First-principles data

At the optB88-vdW on rev-vdW-DF2 geometries level, an ordered monolayer of the thiol C10H5F17S (R-SH → RS* + ½ H2, R = 1H,1H,2H,2H-perfluorodecyl) on adsorbate-free Nb(110) surface (2.61 molecules/nm², 1 per cell) (remark: not checked against measurements) shows a SAM formation energy per molecule vs the unfunctionalized surface and gas-phase precursor (negative if exothermic) of -3.75 eV. According to optB88-vdW on rev-vdW-DF2 geometries, an ordered monolayer of the amine C6H7N (R-NH2 → RNH2*, R = phenyl) on adsorbate-free monoclinic ZrO₂(001) surface (3.73 molecules/nm², 1 per cell) (remark: not checked against measurements; the surface may rebuild to a lower form) has a SAM formation energy per molecule vs the unfunctionalized surface and gas-phase precursor (negative if exothermic) of -1.76 eV. According to rev-vdW-DF2, an ordered monolayer of the aminosilane C12H29NSi (O-H* + R-SiMe2(NMe2) → O-SiMe2R* + HNMe2, R = octyl) on Si(111), with one OH on each top Si atom (2.61 molecules/nm², 1 per cell) (remark: not checked against measurements) has a SAM formation energy per molecule vs the unfunctionalized surface and gas-phase precursor (negative if exothermic) of -1.26 eV and a reaction energy per unit area relative to the uncoated surface and gas-phase molecules (negative = favorable) of -3.3 eV/nm². At the optB88-vdW on rev-vdW-DF2 geometries level, an ordered monolayer of the amine C4H11N (R-NH2 → RNH2*, R = butyl) on bare rutile TiO2(110) (2.61 molecules per nm², 1 per cell) (remark: not checked against measurements; sensitive to the slab's thickness) shows a SAM formation energy per molecule vs the unfunctionalized surface and gas-phase precursor (negative if exothermic) of -1.86 eV. At the optB88-vdW on rev-vdW-DF2 geometries level, an ordered monolayer of the thiol C11H22S (R-SH → RS* + H*, R = undec-10-enyl, H* on a surface anion) on clean GaN(101̄0) surface (2.43 molecules/nm², 2 per cell) (remark: not checked against measurements) shows a SAM formation energy per molecule vs the unfunctionalized surface and gas-phase precursor (negative if exothermic) of -3.85 eV. At the rev-vdW-DF2 level, an ordered monolayer of the phosphonic acid C6H7O3P (R-PO(OH)2 → RPO3H* + ½ H2, R = phenyl) on adsorbate-free Ni(111) surface (3.85 molecules/nm², 2 per cell) (remark: not checked against measurements) shows a SAM formation energy per molecule vs the unfunctionalized surface and gas-phase precursor (negative if exothermic) of -1.85 eV, a reaction energy per unit area relative to the uncoated surface and gas-phase molecules (negative = favorable) of -7.1 eV/nm² and a work function of the bare surface of 5.37 eV. According to optB88-vdW on rev-vdW-DF2 geometries, an ordered monolayer of the alkyne C10H18 (R-C≡CH → RCC* + ½ H2, R = octyl) on clean RuAl(110) surface (3.99 molecules/nm², 1 per cell) (remark: not checked against measurements; r2SCAN+rVV10's magnetism here may be an artefact) has a SAM formation energy per molecule vs the unfunctionalized surface and gas-phase precursor (negative if exothermic) of -2.97 eV. At the optB88-vdW on rev-vdW-DF2 geometries level, an ordered monolayer of the phosphonic acid C6H6F9O3P (R-PO(OH)2 → RPO3H* + ½ H2, R = 1H,1H,2H,2H-perfluorohexyl) on bare Au(111) (2.75 molecules per nm², 1 per cell) (remark: not checked against measurements; without the herringbone reconstruction) shows a SAM formation energy per molecule vs the unfunctionalized surface and gas-phase precursor (negative if exothermic) of -1.12 eV. At the r²SCAN+rVV10 on rev-vdW-DF2 geometries level, an ordered monolayer of the thiol C12H26S (R-SH → RS* + ½ H2, R = dodecyl) on clean TiC(100) surface (3.57 molecules/nm², 1 per cell) (remark: not checked against measurements) shows a SAM formation energy per molecule vs the unfunctionalized surface and gas-phase precursor (negative if exothermic) of -1.91 eV and a work function of the bare surface of 4.56 eV. According to rev-vdW-DF2, an ordered monolayer of the carboxylic acid C13H10O2 (R-COOH → RCOO* + ½ H2, R = biphenyl-4-yl) on clean NiAl(110) surface (4.33 molecules/nm², 2 per cell) (remark: not checked against measurements) has a SAM formation energy per molecule vs the unfunctionalized surface and gas-phase precursor (negative if exothermic) of -2.22 eV, a reaction energy per unit area relative to the uncoated surface and gas-phase molecules (negative = favorable) of -9.6 eV/nm² and a work function of the bare surface of 4.89 eV. At the r²SCAN+rVV10 on rev-vdW-DF2 geometries level, an ordered monolayer of the amine C18H39N (R-NH2 → RNH2*, R = octadecyl) on adsorbate-free Rh(111) surface (4.6 molecules/nm², 2 per cell) (remark: not checked against measurements) shows a SAM formation energy per molecule vs the unfunctionalized surface and gas-phase precursor (negative if exothermic) of -2.64 eV and a work function of the bare surface of 5.25 eV. At the BEEF-vdW on rev-vdW-DF2 geometries level, an ordered monolayer of the amine C6H7N (R-NH2 → RNH2*, R = phenyl) on clean AlN(101̄0) surface (4.32 molecules/nm², 2 per cell) (remark: not checked against measurements; protons moved, so the layer isn't quite the equation's product) shows a SAM formation energy per molecule vs the unfunctionalized surface and gas-phase precursor (negative if exothermic) of -2.45 eV. At the r²SCAN+rVV10 on rev-vdW-DF2 geometries level, an ordered monolayer of the amine C10H6F17N (R-NH2 → RNH2*, R = 1H,1H,2H,2H-perfluorodecyl) on bare Cu(100) (2.25 molecules per nm², 1 per cell) (remark: not checked against measurements) shows a SAM formation energy per molecule vs the unfunctionalized surface and gas-phase precursor (negative if exothermic) of -1.84 eV and a work function of the bare surface of 4.65 eV. At the rev-vdW-DF2 level, an ordered monolayer of the alcohol C12H26O (R-OH → RO* + ½ H2, R = dodecyl) on adsorbate-free Pt(111) surface (3.75 molecules/nm², 1 per cell) (remark: not checked against measurements) shows a SAM formation energy per molecule vs the unfunctionalized surface and gas-phase precursor (negative if exothermic) of -0.63 eV, a reaction energy per unit area relative to the uncoated surface and gas-phase molecules (negative = favorable) of -2.4 eV/nm² and a work function of the bare surface of 5.99 eV. According to optB88-vdW on rev-vdW-DF2 geometries, an ordered monolayer of the amine C6H7N (R-NH2 → RNH2*, R = phenyl) on clean MgO(100) surface (3.25 molecules/nm², 2 per cell) (remark: not checked against measurements) has a SAM formation energy per molecule vs the unfunctionalized surface and gas-phase precursor (negative if exothermic) of -1.15 eV. At the rev-vdW-DF2 level, an ordered monolayer of the aminosilane C6H17NSi (O-H* + R-SiMe2(NMe2) → O-SiMe2R* + HNMe2, R = ethyl) on 4H-SiC(0001), with one OH on each top Si atom (3.05 molecules per nm², 1 per cell) (remark: not checked against measurements; on the hexagonally stacked one of this polytype's two terraces) shows a SAM formation energy per molecule vs the unfunctionalized surface and gas-phase precursor (negative if exothermic) of -0.44 eV and a reaction energy per unit area relative to the uncoated surface and gas-phase molecules (negative = favorable) of -1.4 eV/nm². At the BEEF-vdW on rev-vdW-DF2 geometries level, an ordered monolayer of the alkyne C12H5F17 (R-C≡CH → RCC* + ½ H2, R = 1H,1H,2H,2H-perfluorodecyl) on bare Ag(111) (3.47 molecules per nm², 1 per cell) (remark: not checked against measurements) shows a SAM formation energy per molecule vs the unfunctionalized surface and gas-phase precursor (negative if exothermic) of -0.58 eV and a work function of the bare surface of 4.63 eV. At the BEEF-vdW on rev-vdW-DF2 geometries level, an ordered monolayer of the carboxylic acid C5H10O2 (R-COOH → RCOO* + H*, R = butyl, H* on a surface anion) on bare wurtzite ZnO(10-10) (2.98 molecules per nm², 1 per cell) (remark: not checked against measurements) shows a SAM formation energy per molecule vs the unfunctionalized surface and gas-phase precursor (negative if exothermic) of -2.41 eV. At the r²SCAN+rVV10 on rev-vdW-DF2 geometries level, an ordered monolayer of the carboxylic acid C8H8O2 (R-COOH → RCOO* + H*, R = benzyl, H* on a surface anion) on bare rutile SnO2(110) (2.33 molecules per nm², 1 per cell) (remark: not checked against measurements; sensitive to the slab's thickness) shows a SAM formation energy per molecule vs the unfunctionalized surface and gas-phase precursor (negative if exothermic) of -3.43 eV. At the r²SCAN+rVV10 on rev-vdW-DF2 geometries level, an ordered monolayer of the carboxylic acid C19H38O2 (R-COOH → RCOO* + ½ H2, R = octadecyl) on adsorbate-free Pd(111) surface (3.81 molecules/nm², 1 per cell) (remark: not checked against measurements; r2SCAN+rVV10's magnetism here may be an artefact) shows a SAM formation energy per molecule vs the unfunctionalized surface and gas-phase precursor (negative if exothermic) of -1.93 eV and a work function of the bare surface of 5.33 eV. According to optB88-vdW on rev-vdW-DF2 geometries, an ordered monolayer of the alcohol C8H18O (R-OH → RO* + H*, R = octyl, H* on a surface anion) on bare (11̄02) surface of α-Al₂O₃ (2.74 molecules/nm², 2 per cell) (remark: not checked against measurements) has a SAM formation energy per molecule vs the unfunctionalized surface and gas-phase precursor (negative if exothermic) of -2.67 eV. According to r²SCAN+rVV10 on rev-vdW-DF2 geometries, an ordered monolayer of the phosphonic acid C8H19O3P (R-PO(OH)2 → RPO3H* + ½ H2, R = octyl) on clean θ-TaN(0001) slab terminated in Ta (4.48 molecules/nm², 1 per cell) (remark: not checked against measurements; the uncoated surface has a lower, rebuilt form) has a SAM formation energy per molecule vs the unfunctionalized surface and gas-phase precursor (negative if exothermic) of -3.87 eV. At the r²SCAN+rVV10 on rev-vdW-DF2 geometries level, an ordered monolayer of C6H6O (R-OH → RO* + H*, R = phenyl, H* on a surface anion) on bare β-Ga₂O₃(010) (1.46 molecules/nm², 1 per cell) (remark: not checked against measurements; the uncoated surface has a lower, rebuilt form; includes a rearrangement of the surface) shows a SAM formation energy per molecule vs the unfunctionalized surface and gas-phase precursor (negative if exothermic) of -2.78 eV. According to rev-vdW-DF2, an ordered monolayer of the amine C18H39N (R-NH2 → RNH2*, R = octadecyl) on bare β-Mo2N(001) (3.69 molecules per nm², 2 per cell) (remark: not checked against measurements; r2SCAN+rVV10's magnetism here may be an artefact; the uncoated surface has a lower, rebuilt form) has a SAM formation energy per molecule vs the unfunctionalized surface and gas-phase precursor (negative if exothermic) of -2.63 eV and a reaction energy per unit area relative to the uncoated surface and gas-phase molecules (negative = favorable) of -9.7 eV/nm². According to BEEF-vdW on rev-vdW-DF2 geometries, an ordered monolayer of the sulfonic acid C4H10O3S (R-SO3H → RSO3* + H*, R = butyl, H* on a surface anion) on bare tetragonal SrTiO3(001), TiO2-ended (2.2 molecules/nm², 2 per cell) (remark: not checked against measurements) has a SAM formation energy per molecule vs the unfunctionalized surface and gas-phase precursor (negative if exothermic) of -2.57 eV. At the BEEF-vdW on rev-vdW-DF2 geometries level, an ordered monolayer of the sulfonic acid C8H18O3S (R-SO3H → RSO3* + H*, R = octyl, H* on a surface anion) on bare rutile GeO₂(110) (4.2 molecules/nm², 3 per cell) (remark: not checked against measurements; sensitive to the slab's thickness; not every molecule is bonded to the surface) shows a SAM formation energy per molecule vs the unfunctionalized surface and gas-phase precursor (negative if exothermic) of -1.71 eV. According to BEEF-vdW on rev-vdW-DF2 geometries, an ordered monolayer of the carboxylic acid C7H5F9O2 (R-COOH → RCOO* + H*, R = 1H,1H,2H,2H-perfluorohexyl, H* on a surface anion) on adsorbate-free monoclinic HfO₂(001) surface (3.79 molecules/nm², 1 per cell) (remark: not checked against measurements; the surface may rebuild to a lower form; includes a rearrangement of the surface) has a SAM formation energy per molecule vs the unfunctionalized surface and gas-phase precursor (negative if exothermic) of -2.25 eV. At the optB88-vdW on rev-vdW-DF2 geometries level, an ordered monolayer of the thiol C11H25NS (R-SH → RS* + ½ H2, R = 11-aminoundecyl) on adsorbate-free Co(0001) surface (4.76 molecules/nm², 1 per cell) (remark: not checked against measurements) shows a SAM formation energy per molecule vs the unfunctionalized surface and gas-phase precursor (negative if exothermic) of -3.01 eV. According to r²SCAN+rVV10 on rev-vdW-DF2 geometries, an ordered monolayer of the carboxylic acid C13H26O2 (R-COOH → RCOO* + ½ H2, R = dodecyl) on adsorbate-free Ta(110) surface (5.21 molecules/nm², 2 per cell) (remark: not checked against measurements; a carboxylate has bent over, and binds through its carbon too) has a SAM formation energy per molecule vs the unfunctionalized surface and gas-phase precursor (negative if exothermic) of -4.40 eV. According to BEEF-vdW on rev-vdW-DF2 geometries, an ordered monolayer of the carboxylic acid C11H5F17O2 (R-COOH → RCOO* + ½ H2, R = 1H,1H,2H,2H-perfluorodecyl) on bare Ir(111) (3.14 molecules per nm², 2 per cell) (remark: not checked against measurements; a thicker slab probably binds a little more strongly) has a SAM formation energy per molecule vs the unfunctionalized surface and gas-phase precursor (negative if exothermic) of -1.30 eV. At the BEEF-vdW on rev-vdW-DF2 geometries level, an ordered monolayer of the carboxylic acid C12H22O2 (R-COOH → RCOO* + ½ H2, R = undec-10-enyl) on bare Ru(0001) (5.29 molecules per nm², 1 per cell) (remark: not checked against measurements) shows a SAM formation energy per molecule vs the unfunctionalized surface and gas-phase precursor (negative if exothermic) of -1.72 eV and a work function of the bare surface of 5.23 eV. At the r²SCAN+rVV10 on rev-vdW-DF2 geometries level, an ordered monolayer of the sulfonic acid C4H10O3S (R-SO3H → RSO3* + H*, R = butyl, H* on a surface anion) on unpassivated (0001) face of hexagonal La₂O₃ (2.99 molecules/nm², 2 per cell) (remark: not checked against measurements; includes a rearrangement of the surface) shows a SAM formation energy per molecule vs the unfunctionalized surface and gas-phase precursor (negative if exothermic) of -3.13 eV.